r2SCAN+rVV10 with independent particles and HSE06's gap gives HgIn₂S₂ (space group P3̄m1) an electronic contribution to the relative permittivity at the independent-particle level of 7.49, a polarization anisotropy of the absorption onset of 0.50 eV, a theoretical maximum solar cell efficiency for a film 500 nm thick of 20.7 % and an optical absorption coefficient α at 589 nm of 4.94 per μm.
r2SCAN with independent particles and HSE06's gap predicts that Ba₂HgAs₂ (space group Pmmn) (gap: HSE06, wavelength: 1310, thickness: 500) has an electronic contribution to the relative permittivity at the independent-particle level of 11.14.
r2SCAN+rVV10 with independent particles and HSE06's gap predicts that Cu₂ZrBr₆ (space group P3̄) has an electronic contribution to the relative permittivity at the independent-particle level of 4.89, a polarization anisotropy of the absorption onset of 0.04 eV, a theoretical maximum solar cell efficiency for a film 500 nm thick of 7.0 % and an optical absorption coefficient α at 589 nm of 0.00 per μm.
r2SCAN with independent particles and HSE06's gap predicts that BeCN₂ (space group I4̄m2) (gap: HSE06, wavelength: 589, thickness: 500) has an electronic contribution to the relative permittivity at the independent-particle level of 3.72.
r2SCAN+rVV10 with independent particles and HSE06's gap gives HgGa₂Se₂ (space group P6̄m2) an electronic contribution to the relative permittivity at the independent-particle level of 7.60, a polarization anisotropy of the absorption onset of 0.54 eV, a theoretical maximum solar cell efficiency for a film 500 nm thick of 16.5 % and an optical absorption coefficient α at 589 nm of 0.78 per μm.
r2SCAN+rVV10 with independent particles and HSE06's gap gives cubic CsSnBr₃ an electronic contribution to the relative permittivity at the independent-particle level of 6.53, a polarization anisotropy of the absorption onset of 0.00 eV and an optical absorption coefficient α at 589 nm of 13.82 per μm.
r2SCAN+rVV10 with independent particles and r2SCAN+rVV10's gap gives RbSnAs (space group P6₃mc) an electronic contribution to the relative permittivity at the independent-particle level of 9.69 and a polarization anisotropy of the absorption onset of 0.60 eV.
r2SCAN+rVV10 with independent particles and HSE06's gap predicts that RbBrCl₄ (space group C2/m) has an electronic contribution to the relative permittivity at the independent-particle level of 3.71, an Abbe number (ν_d) of 13.3, a polarization anisotropy of the absorption onset of 3.77 eV and an optical absorption coefficient α at 589 nm of 0.00 per μm.
r2SCAN with independent particles and HSE06's gap predicts that Ba₈Ti₃SiS₁₆ (space group Pm) has an electronic contribution to the relative permittivity at the independent-particle level of 4.91, an Abbe number (ν_d) of 13.7, a polarization anisotropy of the absorption onset of 0.30 eV and an optical absorption coefficient α at 589 nm of 0.00 per μm.
r2SCAN with independent particles and HSE06's gap predicts that HfZrO₂Se₂ (space group P2₁) has an electronic contribution to the relative permittivity at the independent-particle level of 7.36, an Abbe number (ν_d) of 14.3, a polarization anisotropy of the absorption onset of 0.01 eV, a theoretical maximum solar cell efficiency for a film 500 nm thick of 0.4 % and an optical absorption coefficient α at 589 nm of 0.00 per μm.
r2SCAN+rVV10 with independent particles and HSE06's gap gives SnClF (space group P4/nmm) an electronic contribution to the relative permittivity at the independent-particle level of 4.88, an Abbe number (ν_d) of 18.2, a polarization anisotropy of the absorption onset of 0.01 eV and an optical absorption coefficient α at 589 nm of 0.00 per μm.
As measured, GaP (F-43m) has an electronic permittivity of 9.04 (300 K). r2SCAN with independent particles and r2SCAN's gap gives wurtzite GaP (space group P6₃mc) an electronic contribution to the relative permittivity at the independent-particle level of 9.40 and a polarization anisotropy of the absorption onset of 0.15 eV.